Simulation summary

r²SCAN ΔSCF on r²SCAN+rVV10 geometries predicts that an N atom (in C6H18HfN3; bonded to 2 C and Hf; one of 3 alike) of the adsorbed product of the step C-H* + Hf(NMe2)4 → C-Hf(NMe2)3* + HNMe2 on diamond(111), with one H on each top C atom (coverage 1.14 per nm²) (remark: not checked against measurements; the product may have lower forms) has a core-level N 1s binding-energy shift (relative to N bonded to 2 C and Hf in gaseous Hf(NMe2)4) of -0.45 eV, an initial-state part of the N 1s shift (relative to N bonded to 2 C and Hf in gaseous Hf(NMe2)4) of 0.69 eV and a final-state (screening) part of the N 1s shift (relative to N bonded to 2 C and Hf in gaseous Hf(NMe2)4) of -1.14 eV.
r²SCAN predicts that the Ge–Si complex (Ge_Si–Si_C) in 4H-SiC (P6_3mc) (on a hexagonal Si lattice site and a quasi-cubic C lattice site, total spin moment 1 μB in the +1 charge state and 0 μB in the 0 charge state) (remark: the same atoms are lower as another defect; this method missed its lab check) has a transition level above valence band (+1/0) of 0.06 eV and a transition level below conduction band (+1/0) of 2.55 eV.
ωB97M-V/C-PCM//B3LYP-D4 gives acid hydrolysis of the Si–N bond in the silicon nitride cluster model Si(NH2)2(OH)-NHSiH3 by H3O⁺ in aqueous solution (microsolvated by 2 extra waters, 1 mol/L etchant, associative route) (remark: this method missed its lab check) a Gibbs energy of the fourth transition state relative to the separated reactants (2 H transfers, 25 °C) of -22.2 kJ/mol, a Gibbs energy of the fourth intermediate relative to the separated reactants (adduct, 25 °C) of -90.4 kJ/mol, a Gibbs energy of the fifth transition state relative to the separated reactants (Si-N breaks, 25 °C) of -76.6 kJ/mol and a Gibbs energy of the product complex relative to the separated reactants (25 °C) of -129.8 kJ/mol.
HSE06 + one-dimensional multiphonon theory gives the C–C complex (C_Si–C_Si) in β-Si3N4 (P6_3/m) (M_tot = 0 μ_B at q = 0, M_tot = 1 μ_B at q = -1, metastable state at q = 0) (remark: one charge is never the lowest (negative U); the pair isn't bound at some charges; other routes probably dominate; such values missed their lab check badly, and real capture can be far faster) a direct multiphonon capture cross-section at 150 K (hole capture at charge -1) of 2.5e-20 cm², a direct multiphonon capture cross-section at 450 K (hole capture at charge -1) of 3.2e-20 cm², a direct multiphonon capture coefficient at 300 K (hole capture at charge -1) of 2.3e-13 cm³/s and an activation energy of the capture cross-section near 300 K (hole capture at charge -1) of 0.01 eV.
r²SCAN with HSE06 band edges gives substitutional Ru on the Al site (Ru_Al) in ordered In0.25Al0.75As (P-43m) (alloy with ordered site occupancies, growth conditions best suited to forming the defect, μ_Ru − μ_Ru(elemental) = -0.6 eV, μ_Al − μ_Al(elemental) = -0.88 eV) (remark: not checked against measurements) a formation energy with Fermi level at valence band top (charge -3) of 8.87 eV and a formation energy with Fermi level in mid gap of 2.59 eV.
r²SCAN+rVV10 with HSE06 band edges gives O on Te's site in rhombohedral Bi2Te3 (R-3m) (on the 6c site with 3 Bi + 2 Te neighbours at a mean 3.36 Å, with the pure elements as reservoirs) (remark: not checked against measurements) a formation energy with Fermi level in mid gap of -0.54 eV and a most stable charge with Fermi level in mid gap of 0.00 e.
r²SCAN gives fluorine incorporated in place of oxygen in a low-density amorphous InGaZnO4 network (mass density 5.24 g/cm³) (O site originally coordinated by Ga (1.91 Å), Zn (1.95 Å) and In (2.17 Å)) (remark: a learned potential made the glass; not checked against measurements; one site in one model) a Fermi level, counted upwards from the conduction band minimum, at which the ion takes two electrons and parts into a neutral O vacancy and a distant ion (charge +1) of 0.48 eV.
DFT-LDA predicts that boron- and yttrium-codoped wurtzite AlN, with 4.17% and 4.17% of cation sites occupied, respectively (zero stress, single Al44B2Y2N48 SQS, homogeneous polarization switching via the nonpolar h-BN-like phase) has a spontaneous polarization (half the charge switched along c) of 135.1 μC/cm².
PBE0-D3(BJ)//ωB97X-D3(BJ) gives a reaction intermediate of WO2Cl2 + BBr3 → WO2BrCl + BBr2Cl (ligand exchange, gas phase) (singlet, whose only reacting bonds are the old W-Cl and the new W-Br, off the path) (remark: not checked against measurements) an enthalpy at 298 K relative to the separated reactants of -101.9 kJ/mol.
HSE gives Hf on Si's site next to interstitial K in alpha-quartz SiO2 (P3221) (in its lowest form at each charge) (remark: depends on the cell's size; not checked against measurements) a relaxation volume (charge +1, Fermi level at the valence band top) of 50.7 Å³, a relaxation volume (charge +1, Fermi level at the conduction band bottom) of 67.5 Å³, a slope of the formation energy with tensile biaxial strain in the (001) plane (charge +1, Fermi level at the valence band top) of -205 meV/%, a slope of the formation energy with tensile strain under uniaxial stress along [100] (charge +1, Fermi level at the valence band top, minimum over orientations) of -144 meV/% and a slope of the formation energy with tensile strain under uniaxial stress along [100] (charge +1, Fermi level at the valence band top, maximum over orientations) of -31 meV/%.
B3LYP-D4/C-PCM predicts that the aqueous cleavage of the Si-O bond of Si(OH)3-OH by water (helped by H2PO4⁻) (microsolvated by 3 extra waters, 1 mol/L etchant, associative route) (remark: this method missed its lab check) has a Gibbs energy rise at 25 °C (between the two points that set ωB97M-V's barrier) of 57.3 kJ/mol.
r²SCAN predicts that RuAl (CsCl prototype), Σ3 (111)[1-10] symmetric tilt grain boundary, Ag on Ru site (one segregated atom for every 0.62 nm² of boundary) (remark: not checked against measurements) has a segregation energy from a substitutional site in bulk RuAl (negative if bound) (most stable site) of 0.30 eV.
HSE06-D3(BJ) on r²SCAN+rVV10 geometries predicts that 2L WSSe (SeWS–SWSe, AbA BcB stacking) (vertical pressure Pz = 8 GPa, site labels in bottom-up order, uppercase anions) (remark: not checked against measurements) has an electrostatic potential step (vacuum above minus below) of -150.8 mV.
r²SCAN+rVV10 predicts that Zn_4 on bare wz-ZnO(10-10) (lowest-energy structure lying parallel to the surface) (remark: the flat form isn't level) has a shortest Zn-Zn distance within the cluster of 2.48 Å, a shortest distance to a surface O atom of 1.93 Å, a net Bader charge on the cluster of 0.99 e, a net Hirshfeld spin moment on the cluster of 0.0 μB and an adhesion energy against the free cluster frozen in this shape (positive if bound) of 3.74 eV.
r²SCAN+rVV10 gives a 5-atom Mo cluster on bare GaN(10-10) (lowest form found, unreacted with the surface) (remark: this method missed its lab check; the intact adatom is only metastable) a binding energy per atom against isolated adatoms (positive if bound) of 1.36 eV.
r²SCAN on r²SCAN+rVV10 geometries predicts that a surface As atom (bonded to Ga, and to N of the adsorbate; 0.1 Å above the adsorbate-free surface's top heavy atom) beside reacted NF3 (split into FN (on As and Ga) and 2 × F (on Ga)) on bare, unpassivated (110) GaAs (adsorbed at a surface density of 0.74 × 10¹⁴ per cm²) (remark: other products may be lower; less sure, as electrons probably drifted into a level that the hole pulls down) has a Bader charge of As (with the core hole, counting its charge) of 0.22 e.
r²SCAN predicts that single-layer HfOF2 with the NbOI2-type structure (optimized after seeding polar displacements) (remark: not checked against measurements; it has no polar well) has a valence band maximum relative to the vacuum above of -7.064 eV and a conduction band minimum relative to the vacuum above of -2.852 eV.
HSE06 at r²SCAN's lattice predicts that the W–H complex (W_Hf–H_i) in ordered Hf0.5Zr0.5O2 (Pc) (polar orthorhombic phase, alternating Hf and Zr (001) layers, charge state -1, C1 symmetry) has a bond length H-W (at the defect) of 1.706 Å.
r²SCAN gives substitutional Au on the Ga site (Au_Ga) in monoclinic Ga2O3 (octahedral Ga site, neutral charge state) a displacement of Au from the lattice site of 0.05 Å.
HSE predicts that polar orthorhombic Hf0.5Zr0.5O2 (space group Pca2_1) with 6.25% of the cations replaced by Y and 6.25% by P (cell and ions relaxed to zero stress, single Hf14Zr14Y2P2O64 SQS cell) (remark: not checked against measurements) has a calculated band gap (counting any defect levels) of 5.50 eV.
PBEsol ΔSCF on HSE06+D3(BJ) geometries predicts that a Se atom (bonded to 3 W at 2.52 to 2.53 Å; 3.0 Å from the defect's centre; 1.5 Å into the monolayer WSe2 from the interface) at an O dangling bond (backed by one Hf) (charge -1; 1.0 Å into the amorphous HfO2 from the interface) in a stack of monolayer WSe2 capped with amorphous HfO2 (remark: atoms' shifts narrowly missed their lab check; one small model of the interface) has a core-level Se 3d binding-energy shift (relative to the same atom without the defect) of -0.16 eV, an initial-state part of the Se 3d shift (relative to the same atom without the defect) of -0.15 eV and a final-state (screening) part of the Se 3d shift (relative to the same atom without the defect) of -0.01 eV.
r²SCAN predicts that Os_i migration in Nb2N (P-31m) (remark: not checked against measurements) has a migration barrier (within the (001) plane) of 2.26 eV, a migration barrier (in all three dimensions) of 2.99 eV and a solution energy at the highest saddle (against bulk Os) of 7.40 eV.
ωB97X-D3(BJ) predicts that the vapor-phase oxidative addition (OA) step MoI4 + HI → MoHI5 has a Hirshfeld charge on the Mo in the product of 0.35 e.
ωB97M-V//r²SCAN+rVV10 predicts that the reaction ZrBr* + F* + HBr(g) → ZrBr2* + HF(g) at a top Zr atom (originally bonded to 6 F) on amorphous ZrF4 (simulation cell with a 1.39 nm² cross-section parallel to the surface) (remark: not checked against measurements; one site of one small amorphous model) has a reaction energy of the ligand's uptake of 0.68 eV.
PBE0-D3(BJ)/SMD//B3LYP-D4 predicts that the cleavage by aqueous H3PO4 of the Ti–N bond in a TiF3-NH2 cluster modeling the oxidized surface of titanium nitride (explicit solvation by 3 further H2O, 1 mol dm⁻³ etchant, mechanism in which the metal first coordinates the new ligand) (remark: this method missed its lab check; includes the metal's uptake of water; the metal may hold too few waters) has a Gibbs energy of the product complex relative to the separated reactants (25 °C) of -132.8 kJ/mol.
GGA-PBEsol gives perovskite-phase KTaO3 with Nb occupying 4 of the Ta sites in 8 formula units (a single unstressed quasirandom cell of Cc symmetry, pseudocubic lattice parameters a ≤ b ≤ c) (remark: not checked against measurements; the cell is polar, so this may be a frozen ferroelectric's response; the soft mode is very sensitive to the pseudopotentials; includes local shifts around the defects) an ionic polarization from formal charges of 15.3 μC/cm².
r²SCAN predicts that an O atom (bonded to 3 In at 2.06 to 2.17 Å) in amorphous In-Ga-O with In:Ga = 3:1 (undefected host, quenched structure no. 8) (remark: such values missed their lab check; a learned potential made the glass) has a quadrupole coupling C_Q of ¹⁷O of -3.27 MHz and a field-gradient asymmetry η of 0.56.
harmonic transition-state theory on r²SCAN+rVV10//rev-vdW-DF2 gives AlCl2I* → AlCl2* + I* on the Al-terminated NiAl(100) surface (remark: the same calculation in rev-vdW-DF2 missed its lab check on barriers) a log10 of the forward rate constant in s⁻¹ (200 °C) of 10.5, a log10 of the forward rate constant in s⁻¹ (300 °C) of 10.9, a log10 of the forward rate constant in s⁻¹ (400 °C) of 11.2, a log10 of the backward rate constant in s⁻¹ (300 °C, per site at unit coverages) of 9.3 and a log10 of the reaction probability per collision from the gas (300 °C) of 0.0.
transition-state theory on r²SCAN+rVV10 gives the Ga monomer on monolayer WS2 (remark: this method missed its lab check on barriers; only a scale, as the barrier is under 3 kT) a rate per path of hopping in the easiest direction (250 °C) of 1.2e+11 s⁻¹ and a rate per path of hopping in the easiest direction (400 °C) of 2.2e+11 s⁻¹.
HSE06 on r²SCAN+rVV10 geometries gives layered hexagonal AlN co-doped with 8.33 cat% Li and 16.7 cat% Si, held flat (cell and ions relaxed to zero stress, single Al36Si8Li4N48 SQS cell) (remark: not checked against measurements) a highest filled level relative to the wurtzite phase's (aligned at the anions) of -0.08 eV and a lowest empty level relative to the wurtzite phase's (aligned at the anions) of -0.15 eV.
HSE gives ZrO2 (polar orthorhombic, Pca2_1) co-doped with La on 3.12% and Sc on 3.12% of cation sites, with charge-compensating vacancies on 1.56% of the O sublattice (mechanically free, single Zr30LaScO63 SQS, monodomain, long axis as 1, polarization as 3, sign of P taken from the fluorite reference) (remark: not checked against measurements) an elastic constant C11 of 335 GPa, an elastic constant C22 of 378 GPa, an elastic constant C33 of 379 GPa, an elastic constant C23 of 122 GPa, an elastic constant C13 of 98 GPa and an elastic constant C12 of 128 GPa.
TASK gives a vacant O site with 2 neighboring Hf exchanged for 2 La near the boundary between an amorphous HfO2 film and the underlying amorphous SiO2 (d_int = 5.5 Å (in a-HfO2, from interface #1)) (remark: one site in one model; includes a wider rearrangement of the stack; the same calculation in HSE06 missed its lab check) a transition level above valence band of amorphous HfO2 (0/-1) of 3.77 eV and a transition level above valence band of amorphous HfO2 (-1/-2) of 4.32 eV.